Calculated properties

Ti at the Σ7(111) twist GB in fcc Cu, areal solute density 1/1.16 nm⁻² by RPBE (remark: the same calculation in r2SCAN missed its lab check) => segregation energy at the most stable site, relative to a substitutional site in bulk Cu (negative = favorable segregation) -0.17 eV